a free-standing (11-20) film of 6 cation layers cut from wurtzite (P63mc) ZnO, bare by LDA on r²SCAN+rVV10 geometries (remark: not checked against measurements) → surface energy per unit area (mean of both faces) 1.2 J/m^2, relative energy (bulk P63mc wurtzite taken as zero) 368.6 meV per cation, absolute vacuum-level difference between the two surfaces 0.01 eV
amorphous InGaZnO₄ with 6.9 OH per 100 Å² of surface, reaction C4H9S* → C4H8 + S* + H* at a full inhibitor layer of butanethiol (bound by BuSH + OH* → C4H9S* + H2O; 5.2 per nm²), slab cell with a surface area of 1.16 nm² by optB88-vdW//r²SCAN+rVV10 (remark: r2SCAN+rVV10 missed its lab check on layers' densities and losses; one patch of a glass that a learned potential made; other bonds change too; the slab has a lower form) → ΔE‡ 1.92 eV, reaction energy with products adsorbed 0.27 eV, energy of reaction to the separated products 0.79 eV, byproduct desorption energy, E_des 0.52 eV
Ta on Mo's site beside an adatom of H in free-standing monolayer 2H-MoS2 by r²SCAN+rVV10 (remark: the carrier is lower when delocalised; the same atoms are lower as another defect; such values missed their lab check) → charge-state transition level (+1/0) referenced to the VBM -0.65 eV, charge-state transition level (+1/0) under the CBM 2.42 eV, (+1/0) charge transition level relative to the vacuum level -6.81 eV
inward diffusion of F at the Si-terminated CoSi2(111) surface, 2.0 F atoms/nm², from its most stable site on the surface to that up to 2.58 Å deep by RPBE on rescaled rev-vdW-DF2 geometries (remark: not checked against measurements; the thin clean slab is slightly more stable with its upper planes slid; the saddle leads to a state with a displaced host atom) → overall electronic energy barrier (w/o ZPVE) 4.60 eV